First-principles data

crystal, symmetry, case, theory, result
perovskite YGaO3, "Pnma, orthorhombic", -, DD-r²SCANH with spin-orbit coupling, offset of the lowest direct gap above the band gap computed with DD-r²SCANH 0.00 eV
VNi6Ge (vanadium nickel germanide), "Fm-3m, cubic", no spin, r²SCAN, formation energy from the elements -0.16 eV/atom